[HSE06 hybrid DFT] Hg2PdCu3 (space group P-3m1): softest optical mode frequency at q = 0 (negative if unstable) = 54.85 cm⁻¹